formula & symmetry & case & theory & remark & result \\
\hline
trigonal In$_2$GaPAs$_2$ & P3m1, no. 156 & +2% uniaxial deformation along [0001] & GGA-PBEsol & - & strain energy per atom 3.295 meV per atom; applied uniaxial stress (σ > 0 for tension) 2.116 GPa \\
rhombohedral K$_2$TeCl$_3$I$_3$ & R3m, no. 160 & - & GGA-PBEsol & doubtful & harmonic average of the effective mass of holes over crystal directions 1.447 m0 \\